Computed values

Task: estimate the r2SCAN result for CaPt$_{2}$AuO$_{6}$ (space group C2/m, no. 12).
Answer: density of states within about 0.4 eV of the Fermi level 0.255 states/eV per atom

Q: What does r2SCAN give for a neutral magnesium vacancy defect in orthorhombic Cu1 Mg1 O2 (space group Cmme, orthorhombic) (32 atoms per supercell)?
A: The density of states within about 0.4 eV of the Fermi level is 0.230 states/eV per atom.

Q: What does HSE06 give for V$_{Si}^{×}$ (site 5 of 5) in Ge$_{8}$Si$_{5}$C$_{3}$ (space group Cm, no. 8) (supercell of 48 atoms)?
A: The density of states within about 0.4 eV of the Fermi level is 0.171 states/eV per atom.

Task: estimate the optB88-vdW result for V$_{Sc}^{×}$ (next to 3 As and 3 Te) in Sc$_{8}$As$_{3}$Te$_{4}$S (space group R$\bar{3}$m, no. 166) (supercell of 32 atoms).
Answer: density of states within about 0.4 eV of the Fermi level 0.446 states/eV per atom

Q: What does HISS give for Fe substituting for Cu in ZrNiCuAl (space group F-43m) (1 in 8)?
A: The density of states within about 0.4 eV of the Fermi level is 0.247 states/eV per atom and the spin polarisation near the Fermi level is -15.17 %.

Task: estimate the SCAN+rVV10 result for Pb$_{Si}$ in A15 V$_{3}$Si (space group Pm$\bar{3}$n, no. 223) (with 12.5% lead).
Answer: density of states within about 0.4 eV of the Fermi level 1.079 states/eV per atom

Q: What does BEEF-vdW give for Mo$_{Cr}$ in CaCrNiAs$_{2}$ (space group I$\bar{4}$m2, no. 119) (1-in-5 replacement)?
A: The density of states within about 0.4 eV of the Fermi level is 0.558 states/eV per atom, the spin polarisation near the Fermi level is 30.28 %, the net spin moment of the cell is 9.589 μB and the largest spin moment on one atom is 2.467 μB.

Task: estimate the PBEsol result for SrCaGe2N2 (space group P21/m).
Answer: density of states within about 0.4 eV of the Fermi level 0.186 states/eV per atom

Q: What does WC give for ScPtGa (space group Pnma, no. 62)?
A: The density of states within about 0.4 eV of the Fermi level is 0.536 states/eV per atom.

Task: estimate the LDA result for BaPdMnGa (space group Cm, no. 8).
Answer: density of states within about 0.4 eV of the Fermi level 0.754 states/eV per atom, spin polarisation near the Fermi level -27.57 % and largest spin moment on one atom 3.625 μB

Task: estimate the MS0 result for D022 NbAl$_{3}$ (space group I4/mmm, no. 139).
Answer: density of states within about 0.4 eV of the Fermi level 0.157 states/eV per atom

Q: What does PBEsol give for La$_{7}$Ir$_{3}$ (space group P6$_{3}$mc, no. 186)?
A: The density of states within about 0.4 eV of the Fermi level is 1.046 states/eV per atom.

Task: estimate the r2SCAN result for Au$_{12}$AgIn$_{3}$ (space group Amm2, no. 38).
Answer: density of states within about 0.4 eV of the Fermi level 0.287 states/eV per atom

Q: What does r2SCAN give for Zr substituting for Ti (site 2 of 2) in Ti3NTe (space group Cmcm) (1 in 18)?
A: The density of states within about 0.4 eV of the Fermi level is 0.677 states/eV per atom.

Task: estimate the WC result for V$_{Bi}^{×}$ in YbBi$_{2}$O$_{4}$I (space group P4/mmm, no. 123) (supercell of 32 atoms).
Answer: density of states within about 0.4 eV of the Fermi level 1.749 states/eV per atom

Task: estimate the HSE06 result for Hf$_{3}$TiMo$_{4}$N$_{4}$ (space group I4mm, no. 107).
Answer: density of states within about 0.4 eV of the Fermi level 0.337 states/eV per atom and energy of mixing from HfMoN and TiMoN in the P4/nmm structure 18.41 meV/atom

Task: estimate the LDA result for Ge2SiC (space group R3m).
Answer: density of states within about 0.4 eV of the Fermi level 0.138 states/eV per atom

Q: What does mBEEF give for Ag substituting for Au (12-fold site) in MgAu5Al (space group P4/mmm) (1 in 20)?
A: The density of states within about 0.4 eV of the Fermi level is 0.277 states/eV per atom.

Task: estimate the rev-vdW-DF2 result for Zn$_{Mg}$ in Ba$_{2}$MgPtO$_{6}$ (space group Fm$\bar{3}$m, no. 225) (1-in-4 replacement).
Answer: density of states within about 0.4 eV of the Fermi level 0.638 states/eV per atom

Q: What does r2SCAN give for O$_{N}$ (next to 4 Cr, 1 Ti and 1 Zr) in CrTiZrN$_{3}$ (space group I4mm, no. 107) (1-in-15 replacement)?
A: The density of states within about 0.4 eV of the Fermi level is 0.366 states/eV per atom, the spin polarisation near the Fermi level is -2.92 %, the net spin moment of the cell is 12.4 μB and the largest spin moment on one atom is 2.944 μB.

Q: What does HISS give for Ni$_{Co}$ in V$_{6}$RhCo (space group Pm$\bar{3}$, no. 200) (1-in-4 replacement)?
A: The density of states within about 0.4 eV of the Fermi level is 0.470 states/eV per atom.

Q: What does r2SCAN give for TiNb$_{5}$Al$_{2}$C$_{4}$ (space group P$\bar{3}$m1, no. 164)?
A: The density of states within about 0.4 eV of the Fermi level is 0.279 states/eV per atom.

Q: What does BEEF-vdW give for Ba$_{Ta}$ in θ-TaN (space group P$\bar{6}$m2, no. 187) (1-in-18 replacement)?
A: The density of states within about 0.4 eV of the Fermi level is 0.198 states/eV per atom.

Q: What does r2SCAN-L give for BaLaAl$_{2}$Ge$_{2}$ (space group P$\bar{3}$m1, no. 164)?
A: The density of states within about 0.4 eV of the Fermi level is 0.452 states/eV per atom.

Task: estimate the r2SCAN result for PtB2 (space group Pmmn).
Answer: density of states within about 0.4 eV of the Fermi level 0.294 states/eV per atom

Q: What does HSE06 give for Nb$_{8}$Mn$_{5}$Fe$_{3}$ (space group Pm$\bar{3}$m, no. 221)?
A: The density of states within about 0.4 eV of the Fermi level is 0.446 states/eV per atom, the spin polarisation near the Fermi level is 19.22 % and the largest spin moment on one atom is 2.431 μB.

Q: What does rev-vdW-DF2 give for V$_{Se}^{×}$ in NbSn$_{2}$S$_{4}$Se$_{2}$ (space group C2/m, no. 12) (supercell of 27 atoms)?
A: The density of states within about 0.4 eV of the Fermi level is 0.319 states/eV per atom.

Q: What does vdW-DF3-opt1 give for Ru$_{2}$Al$_{3}$ (space group I4/mmm, no. 139)?
A: The density of states within about 0.4 eV of the Fermi level is 0.333 states/eV per atom.

Q: What does r2SCAN give for Na$_{Zr}$ (15-fold site) in Zr$_{3}$AlC (space group Cmcm, no. 63) (1-in-18 replacement)?
A: The density of states within about 0.4 eV of the Fermi level is 0.614 states/eV per atom.

Q: What does HSE06 give for Ag$_{Pd}$ (site 2 of 3) in La$_{2}$ScPd$_{4}$Sb$_{3}$ (space group P$\bar{4}$m2, no. 115) (with 6.25% silver)?
A: The density of states within about 0.4 eV of the Fermi level is 0.365 states/eV per atom.

Task: estimate the PBEsol result for S$_{P}$ (7-fold site) in Sc$_{2}$Ru$_{12}$P$_{7}$ (space group P$\bar{6}$, no. 174) (1-in-14 replacement).
Answer: density of states within about 0.4 eV of the Fermi level 0.486 states/eV per atom

Task: estimate the r2SCAN result for Y$_{4}$Nb$_{2}$Ir$_{8}$GaSi$_{5}$ (space group C2, no. 5) (closely spaced impurity pair).
Answer: density of states within about 0.4 eV of the Fermi level 0.539 states/eV per atom and interaction energy of the pair (negative for attraction) 0.084 eV